DFT results

α-cristobalite SiO2(101) with 4.9 single silanols per nm², band of the O-H stretch of weakly hydrogen-bonded OH bonded to Si (the higher in wavenumber of 2 such; one mode per cell) at the reacting site before the step O-HfBr3* + NH3 → O-HfBr2(NH2)* + HBr (earlier: HfBr4 binds at O-H and loses Br as HBr), 1.6 nm² cell | HSE06-D3(BJ) (remark: not checked against measurements) | per-cell infrared absorption intensity for light polarized normal to the surface: 4.4 km/mol